Simulation summary

Within r²SCAN+rVV10, the reaction C4H10O3P* + H* → BuPO3H2 at a full inhibitor layer of butylphosphonic acid (bound by BuPO3H2 + OH* → PC4H10O3* + H2O; 3.4 per nm²) on amorphous SiO2 with 4.1 OH per nm² (1.45 nm² cell) (remark: this method missed its lab check on layers' densities and losses; one patch of a glass that a learned potential made; other bonds change too; the slab has a lower form) is found to have a reaction energy before product desorption of 0.99 eV, a reaction energy with products at infinite separation of 3.76 eV and a ΔE_des (gaseous product) of 2.77 eV.
Within optB88-vdW//rev-vdW-DF2, the elementary step RhF6* + B* → RhF5* + BF* on Rh(111) (remark: this method puts whole depositions too far uphill) is found to have a reaction energy at infinite separation of the adsorbed species of -3.19 eV.
Within rev-vdW-DF2//r²SCAN+rVV10, the reaction [C6H5N]H* + GaCl3 → [C6H5N]GaCl2* + HCl at a full inhibitor layer of aniline (bound by aniline → C6H6N* + ½ H2; 2.6 per nm²) on bare Mo(110) (1.54 nm² cell) (remark: not checked against measurements) is found to have an E(separated products) − E(separated reactants) of 0.58 eV.
cyclo[C(CHCH3)CHCHCHCH]* → cyclo[C(CCH3)CHCHCHCH]* + H* on the Si-terminated (111) surface of CoSi2 was studied in optB88-vdW//rev-vdW-DF2 (remark: not checked against measurements), where its reaction energy at infinite separation of the adsorbed species equals 0.50 eV.
Within HSE06-D3(BJ)//r²SCAN+rVV10 with a ωB97M-V cluster correction, the etch step (*Si)3Si• + ClF3(g) → (*Si)3SiF + ClF2(g) (the dangling bond taking F from ClF3) on Si(111), with one H on each top Si atom (1.15 nm² cell) (remark: not checked against measurements; other bonds change too) is found to have a net energy change from isolated reactants to isolated products of -3.77 eV and an energy of reaction from infinitely separated reactants to surface-bound products prior to desorption of -3.51 eV.
the reaction cyclo[C(CH2CH3)(SiI3)CHCHCHCH]* → cyclo[C(CH2CH3)(SiI2)CHCHCHCH]* + I* on Ru/Si-terminated CsCl-type RuSi(110) was studied in rev-vdW-DF2 (remark: not checked against measurements), where its reaction energy at infinite separation of the adsorbed species equals -2.10 eV.
Within RPBE//rev-vdW-DF2, the reaction OCHC(O)O* + O* → OC(O)CO* + OH* on Cu(111) (remark: not checked against measurements) is found to have a reaction energy at infinite separation of the adsorbed species of 0.42 eV.
Within rev-vdW-DF2//r²SCAN+rVV10, the reaction O-H* + Ta(NMe2)5 → O-Ta(NMe2)4* + HNMe2 (first ligand exchange) on α-phase Al2O3(0001) surface after hydroxylation, with an areal density of bridging OH of 15.3 nm⁻² (1.37 nm² cell) (remark: not checked against measurements; other bonds change too) is found to have an E(separated products) − E(separated reactants) of -0.07 eV.
The reaction Si-N + H2O → Si-OH + H-N of one molecule with one Si-N bond in Si4O5N2 in the amorphous state (at one 1.73 Å bond picked as typical, with the attacked Si bonded to 2 O and 2 N, and the leaving N to 3 Si at angles of 131° and 131° to the bond) was studied in r²SCAN+rVV10 (remark: this method missed its lab check on reaction energies; a learned potential made the glass; the attacked bond doesn't fully break), where its energy of reaction from the separated gas molecule and glass, negative when energetically favored equals 0.20 eV.
Within optB88-vdW//r²SCAN+rVV10, the reaction HfCl4 → HfCl3* + Cl* at a full inhibitor layer of ethanol (bound by EtOH → C2H5O* + ½ H2; 5.4 per nm²), less one molecule per cell, on bare Co(0001) (1.47 nm² cell) (remark: not checked against measurements; the inhibitors move aside, over an unknown barrier; the reference layer relaxed to a lower form) is found to have a ΔE_rxn (separated reactants → adsorbed products) of -1.49 eV.
Within optB88-vdW//rev-vdW-DF2, the reaction CH2CH* → CH2C* + H* on Al-terminated Al3Ta(110) (remark: not checked against measurements) is found to have a reaction energy at infinite separation of the adsorbed species of 0.37 eV.
the reaction Ru(chd)* → Ru(cyclo[CH2CHCHCHCHCH])* + H* on Ru(10-15) (chd: 1,3-cyclohexadiene) was studied in r²SCAN+rVV10//rev-vdW-DF2 (remark: this method puts whole depositions too far uphill), where its reaction energy at infinite separation of the adsorbed species equals -0.45 eV.
Within RPBE//rev-vdW-DF2, the elementary step CHCHCHCHCCHO* + O* → CCHCHCHCCHO* + OH* on Ir(211) (remark: not checked against measurements) is found to have a reaction energy at infinite separation of the adsorbed species of 0.52 eV.
The reaction O-H* + SiMe2(NMe2)2 → O-SiMe2(NMe2)* + HNMe2 (SiMe2(NMe2)2 = bis(dimethylamino)dimethylsilane) on a-Ta2O5 (4.7 OH/nm²) (1.27 nm² cell) was studied in HSE06-D3(BJ)//r²SCAN+rVV10 (remark: not checked against measurements; one patch of a glass that a learned potential made; the slab has a lower form), where its ΔE_rxn (separated reactants → adsorbed products) equals -2.11 eV, its E(separated products) − E(separated reactants) equals -1.29 eV, its overall reaction energy, separated reactants to separated products (annealed surface) equals -1.75 eV and its ΔE_des (gaseous product) equals 0.82 eV.
The reaction Cl* + B2H6 → H* + B2H5Cl on dimerized (100) face of Si0.5Ge0.5 (2×1 reconstruction, every dimer atom singly Cl-terminated) (1.22 nm² cell) was studied in ωB97M-V//r²SCAN+rVV10 (remark: not checked against measurements; one random arrangement of the alloy), where its ΔE_rxn (separated reactants → adsorbed products) equals 0.07 eV, its E(separated products) − E(separated reactants) equals 0.29 eV and its ΔE_des (gaseous product) equals 0.22 eV.
Within RPBE//rev-vdW-DF2, the reaction CH3C(CH)CH3* → CH3C(C)CH3* + H* on Mo/N-terminated β-Mo2N(001) (remark: not checked against measurements) is found to have a reaction energy at infinite separation of the adsorbed species of -0.50 eV.
Within RPBE//rev-vdW-DF2, the reaction cyclo[C(CH2CH3)(SiH2)CHCHCHCH]* → (EtCp)* + SiH2* on Ni/Si-terminated NiSi(010) (axes b < a < c) (remark: not checked against measurements) is found to have a reaction energy at infinite separation of the adsorbed species of -0.51 eV.
Within optB88-vdW//rev-vdW-DF2, the elementary step PO* → O* + P* on the Si-terminated (011) facet of PtSi (indexed in the cell with b < a < c) (remark: not checked against measurements; the surface itself rearranges) is found to have a reaction energy at infinite separation of the adsorbed species of 0.53 eV.
The reaction Hf-O + H2O → Hf-OH + H-O of one molecule with one Hf-O bond in HfSiO4 in the amorphous state (at one 2.07 Å bond picked as typical, with the attacked Hf bonded to 6 O, and the leaving O to 3 Hf at angles of 98° and 138° to the bond) was studied in r²SCAN+rVV10 (remark: this method missed its lab check on reaction energies; a learned potential made the glass; other bonds change too; the search is unsure in glasses with a metal; the attacked bond doesn't fully break), where its energy of reaction from the separated gas molecule and glass, negative when energetically favored equals -0.26 eV.
The reaction Al-O + H2O → Al-OH + H-O of one molecule with one Al-O bond in MgAl2O4 in the amorphous state (at one 1.91 Å bond picked as typical, with the attacked Al bonded to 6 O, and the leaving O to 3 Al and 1 Mg at angles of 91°, 95° and 166° to the bond) was studied in r²SCAN+rVV10 (remark: this method missed its lab check on reaction energies; a learned potential made the glass; other bonds change too; the search is unsure in glasses with a metal), where its energy of reaction from the separated gas molecule and glass, negative when energetically favored equals -0.18 eV.
Within r²SCAN+rVV10//rev-vdW-DF2, the surface reaction SiCl2F* → SiCl2* + F* on the Ni-terminated δ-Ni2Si(100) surface (axes b < a < c) (remark: not checked against measurements) is found to have a reaction energy at infinite separation of the adsorbed species of 0.51 eV.
Within r²SCAN+rVV10, the reaction SiMe3* → SiMe2* + Me* (further dissociation; following SiMe3(NMe2) → SiMe3* + NMe2*; the grafted Si is bonded to one Pt of the surface) on bare Pt(111) facet (1.07 nm² cell) (remark: not checked against measurements; its electronic state is in doubt; the initial surface has a lower form) is found to have a reaction energy ΔE of 0.08 eV and a best-site reaction energy to the product, among the sites sampled of -0.58 eV.
SiH2Br2* → SiHBr2* + H* on the Si/Ti-terminated C54-TiSi2(131) surface (lattice parameters a < b < c) was studied in optB88-vdW//rev-vdW-DF2 (remark: not checked against measurements; an adsorbate has partly split), where its reaction energy at infinite separation of the adsorbed species equals -0.43 eV.
the reaction Cu(CH3NC(CH3)NCH2)* → Cu* + CH3NC(CH3)NCH2* on Al-terminated θ-CuAl2(001) was studied in r²SCAN+rVV10//rev-vdW-DF2 (remark: this method puts whole depositions too far uphill; the surface itself rearranges), where its reaction energy at infinite separation of the adsorbed species equals -0.51 eV.